Computed values

Within rev-vdW-DF2, the band of the N-H stretch of NH bonded to two Si (one mode per cell) at the reacting site before the step N-HfCl3* + NH3 → N-HfCl2(NH2)* + HCl (earlier: HfCl4 binds at N-H and loses Cl as HCl) on β-Si$_{3}$N$_{4}$(0001) (NH$_{2}$: 6.0 nm⁻², NH: 6.0 nm⁻²) (slab model with a cell area of 1.5 nm²) (remark: such values missed their lab check in r2SCAN+rVV10) is found to have a harmonic wavenumber of 3389 cm-1.
The band of the Si-H stretch of SiH3 bonded to Si (2 modes per cell) at the reacting site after the step Si2H6(g) → Si2H5* + H* (at two bonded surface atoms (bare Ge and bare Ge)) on Si(110) slab with H atoms on the remaining surface sites (slab model with a cell area of 1.3 nm²) was studied in rev-vdW-DF2 (remark: the product may have lower forms), where its harmonic wavenumber (intensity-weighted mean) equals 2137 cm-1.
Within PBEsol, the band of the O-H stretch of hydrogen-bonded OH bonded to Si (the higher in wavenumber of 2 such; one mode per cell) at the reacting site after the step O-H* + SiMe2(NMe2)2 → O-SiMe2(NMe2)* + HNMe2 on α-cristobalite SiO$_{2}$(101) surface with 4.9 single silanol groups per nm² (slab model with a cell area of 1.6 nm²) (remark: such values missed their lab check in r2SCAN+rVV10; the product may have lower forms) is found to have a harmonic wavenumber of 3264 cm-1.
Within r2SCAN+rVV10, the band of the bend of OH bonded to Hf and three Mg (the lower in wavenumber of 2 such; one mode per cell) at the reacting site after the step O-H* + HfCl4 → O-HfCl3* + HCl on hydroxylated MgO(111), with 13.1 bridging OH per nm² (slab model with a cell area of 0.9 nm²) (remark: such values missed their lab check in r2SCAN+rVV10; the product may have lower forms) is found to have a harmonic wavenumber of 860 cm-1 and a harmonic wavenumber with D in place of H of 627 cm-1.
Interstitial H next to interstitial O in HfZrO4 [Pc] (polar orthorhombic phase, Hf and Zr in alternate (001) planes, charge -1, at a 3-fold site of O, C1 symmetry, local vibrational mode: the 2nd highest of 3 found about its light atoms, a bend or wag of H across its bond to O) was studied in HSE06 at r2SCAN's lattice (remark: further local modes may be missing), where its harmonic wavenumber equals 1101 cm-1.
Within r2SCAN, the carbon-sulfur pair (C$_{P}$–S$_{P}$) in InP (charge 0, Cs symmetry, local vibrational mode: the highest of 3, mainly a stretch of In-C) is found to have a harmonic wavenumber of 546 cm-1, a harmonic wavenumber (64-site cell, one k-point) of 548 cm-1 and a harmonic wavenumber (¹³C in place of ¹²C at the defect's C) of 525 cm-1.
Within r2SCAN, the sulfur-nitrogen pair (S$_{N}$–N$_{i}$) in GaN (charge 0, Cs symmetry, local vibrational mode: the 2nd highest of 4) is found to have a harmonic wavenumber of 819 cm-1 and a harmonic wavenumber (¹⁵N in place of ¹⁴N at the defect's N) of 798 cm-1.
Within r2SCAN+rVV10, the band of the O-H stretch of weakly hydrogen-bonded OH bonded to two Zr (one mode per cell) at the reacting site after the step O-H* + MoO2Cl2 → O-MoO2Cl* + HCl on hydroxylated monoclinic ZrO$_{2}$(-111) (bridging OH density 4.5 nm⁻²) (slab model with a cell area of 1.3 nm²) (remark: such values missed their lab check in r2SCAN+rVV10; the product may have lower forms) is found to have a harmonic wavenumber of 3682 cm-1 and a harmonic wavenumber with D in place of H of 2679 cm-1.
The silicon-vacancy pair (Si$_{Hf}$–V$_{O}$) in monoclinic HfO$_{2}$ (charge +2, at a 3-fold site of O and a 4-fold site of O, C1 symmetry, local vibrational mode: the highest of 2) was studied in r2SCAN (remark: its lab check passed, but had no case like this; may lie within the host's longitudinal optical band), where its harmonic wavenumber equals 851 cm-1 and its harmonic wavenumber (³⁰Si in place of ²⁸Si at the defect's Si) equals 847 cm-1.
gaseous YOCl (name: chlorooxoyttrium) was studied in ωB97X-D3(BJ), where its harmonic wavenumber (mode 1 of 3 in ascending order) equals 127 cm-1, its harmonic wavenumber (mode 2 of 3 in ascending order) equals 348 cm-1 and its harmonic wavenumber (mode 3 of 3 in ascending order) equals 882 cm-1.
The carbon-carbon pair (C$_{Al}$–C$_{Al}$) in corundum (Al$_{2}$O$_{3}$) (charge -4, C1 symmetry, local vibrational mode: the 3rd highest of 5, mainly a stretch of O-C) was studied in r2SCAN (remark: its lab check passed, but had no case like this), where its harmonic wavenumber equals 1126 cm-1, its harmonic wavenumber (¹³C in place of ¹²C at both of the defect's C) equals 1102 cm-1 and its harmonic wavenumber (¹⁸O in place of ¹⁶O at an O 1.36 Å from the defect's C) equals 1107 cm-1.
Within ωB97X-D3(BJ), gaseous GeHF⁺ (doublet, cation of: fluorogermylene) is found to have a harmonic wavenumber (mode 1 of 3 in ascending order) of 557 cm-1, a harmonic wavenumber (mode 2 of 3 in ascending order) of 814 cm-1 and a harmonic wavenumber (mode 3 of 3 in ascending order) of 1734 cm-1.
Within HSE06-D3(BJ), the band of the wag of NH2 bonded to Al (mixed with the torsion of NH2 bonded to Al; 5 modes per cell) at the reacting site before the step N-H* + HfCl4 → N-HfCl3* + HCl on AlN(10-10), with one NH2 on each top Al and one H on each top N (0.9 nm² cell) (remark: less sure, as it couples to atoms that were held) is found to have a harmonic wavenumber (intensity-weighted mean) of 627 cm-1.
Within r2SCAN, the lithium-nitrogen pair (Li$_{Zn}$–N$_{O}$) in monoclinic InGaZnO$_{4}$ [No. 10] (Ga and Zn ordered in rows, charge +3, C1 symmetry, local vibrational mode: the 2nd highest of 3 found about its light atoms, an asymmetric O-N-O stretch) (remark: its lab check passed, but had no case like this; further local modes may be missing) is found to have a harmonic wavenumber of 854 cm-1, a harmonic wavenumber (¹⁵N in place of ¹⁴N at the defect's N) of 837 cm-1 and a harmonic wavenumber (⁶Li in place of ⁷Li at the defect's Li) of 857 cm-1.
Within RPBE at r2SCAN's lattice, the chlorine-nitrogen pair (Cl$_{C}$–N$_{i}$) in 4H-SiC (4H polytype, charge 0, Cs symmetry, local vibrational mode: the only one found about its light atoms) is found to have a harmonic wavenumber of 1137 cm-1.
gaseous IrClBr (name: bromochloroiridium) was studied in ωB97X-D3(BJ), where its harmonic wavenumber (mode 1 of 4 in ascending order) equals 60 cm-1, its harmonic wavenumber (mode 2 of 4 in ascending order) equals 61 cm-1, its harmonic wavenumber (mode 3 of 4 in ascending order) equals 286 cm-1 and its harmonic wavenumber (mode 4 of 4 in ascending order) equals 415 cm-1.